Simulation summary

1. Ba3Ga3NbSi2O14 in P321: DFT-r2SCAN largest coupling of a longitudinal thickness vibration 1.5 %, largest longitudinal piezoelectric strain coefficient 5.8 pC/N, largest longitudinal piezoelectric stress coefficient 0.49 C/m², largest transverse coefficient e31,f of a clamped film 0.71 C/m², largest longitudinal piezoelectric voltage coefficient 51.6 mV m/N, largest harvesting figure e31,f²/ε 4.6 GPa
2. orthorhombic lithium indium diselenide in Pna2$_{1}$: DFT-r2SCAN largest coupling of a longitudinal thickness vibration 1.1 %, largest longitudinal piezoelectric strain coefficient 5.6 pC/N, largest longitudinal piezoelectric stress coefficient 0.23 C/m², largest transverse coefficient e31,f of a clamped film 0.22 C/m², largest longitudinal piezoelectric voltage coefficient 73.0 mV m/N, largest harvesting figure e31,f²/ε 0.6 GPa
3. tetragonal Li$_{3}$Ba$_{2}$F$_{7}$ in P$\bar{4}$2$_{1}$m: DFT-r2SCAN largest coupling of a longitudinal thickness vibration 0.3 %, largest longitudinal piezoelectric strain coefficient 2.6 pC/N, largest longitudinal piezoelectric stress coefficient 0.11 C/m², largest transverse coefficient e31,f of a clamped film 0.13 C/m², largest longitudinal piezoelectric voltage coefficient 43.6 mV m/N, largest harvesting figure e31,f²/ε 0.3 GPa
4. orthorhombic K$_{3}$Ag$_{2}$Cl$_{5}$ in Imm2: r²SCAN+rVV10 largest coupling of a longitudinal thickness vibration 18.8 %, largest longitudinal piezoelectric stress coefficient 0.83 C/m², hydrostatic piezoelectric coefficient 16.2 pC/N
5. monoclinic RbNbB$_{2}$O$_{6}$ in Cc: DFT-r2SCAN largest coupling of a longitudinal thickness vibration 25.1 %, largest longitudinal piezoelectric strain coefficient 21.3 pC/N, largest longitudinal piezoelectric stress coefficient 1.44 C/m², largest transverse coefficient e31,f of a clamped film 0.73 C/m², largest longitudinal piezoelectric voltage coefficient 167.0 mV m/N, largest harvesting figure e31,f²/ε 4.5 GPa
6. La4O4Se3 in Amm2: DFT-r2SCAN largest coupling of a longitudinal thickness vibration 5.3 %, largest longitudinal piezoelectric stress coefficient 1.22 C/m², largest transverse coefficient e31,f of a clamped film 2.77 C/m², hydrostatic piezoelectric coefficient 1.1 pC/N, least principal strain coefficient in a field along the polar axis -0.7 pC/N, largest coupling of a shear thickness vibration 42.7 %
7. orthorhombic Nd$_{3}$GaO$_{6}$ in Cmc2$_{1}$: DFT-r2SCAN largest coupling of a longitudinal thickness vibration 0.2 %, largest longitudinal piezoelectric strain coefficient 2.7 pC/N, largest longitudinal piezoelectric stress coefficient 0.21 C/m², largest transverse coefficient e31,f of a clamped film 0.38 C/m², largest longitudinal piezoelectric voltage coefficient 20.5 mV m/N, largest harvesting figure e31,f²/ε 1.1 GPa
8. cubic NaBaIrH$_{6}$ in F$\bar{4}$3m: DFT-r2SCAN largest coupling of a longitudinal thickness vibration 6.9 %, largest longitudinal piezoelectric strain coefficient 22.5 pC/N, largest longitudinal piezoelectric stress coefficient 0.57 C/m², largest longitudinal piezoelectric voltage coefficient 222.0 mV m/N, hydrostatic piezoelectric coefficient 0.0 pC/N, largest piezoelectric shear coefficient 39.0 pC/N
9. rhombohedral Na$_{2}$BiCuCl$_{6}$ in R3: r²SCAN+rVV10 largest coupling of a longitudinal thickness vibration 4.2 %, largest longitudinal piezoelectric strain coefficient 17.3 pC/N, largest longitudinal piezoelectric stress coefficient 0.25 C/m², largest longitudinal piezoelectric voltage coefficient 278.0 mV m/N, hydrostatic piezoelectric coefficient 5.6 pC/N, largest piezoelectric shear coefficient 20.8 pC/N
10. orthorhombic Ga$_{2}$Se$_{2}$S in Imm2: r²SCAN+rVV10 largest coupling of a longitudinal thickness vibration 0.9 %, largest longitudinal piezoelectric strain coefficient 4.1 pC/N, largest longitudinal piezoelectric stress coefficient 0.25 C/m², largest longitudinal piezoelectric voltage coefficient 51.6 mV m/N, hydrostatic piezoelectric coefficient 1.8 pC/N, largest piezoelectric shear coefficient 10.0 pC/N
11. hexagonal HoGaO$_{3}$ in P6$_{3}$cm: DFT-r2SCAN largest coupling of a longitudinal thickness vibration 0.0 %, largest longitudinal piezoelectric strain coefficient 0.3 pC/N, largest longitudinal piezoelectric stress coefficient 0.08 C/m², largest transverse coefficient e31,f of a clamped film 0.07 C/m², largest longitudinal piezoelectric voltage coefficient 3.4 mV m/N, largest harvesting figure e31,f²/ε 0.0 GPa
12. tetragonal NaZnVO$_{4}$ in I$\bar{4}$: DFT-r2SCAN largest coupling of a longitudinal thickness vibration 1.8 %, largest longitudinal piezoelectric strain coefficient 8.3 pC/N, largest longitudinal piezoelectric stress coefficient 0.28 C/m², largest longitudinal piezoelectric voltage coefficient 136.7 mV m/N, hydrostatic piezoelectric coefficient 0.0 pC/N, largest piezoelectric shear coefficient 26.3 pC/N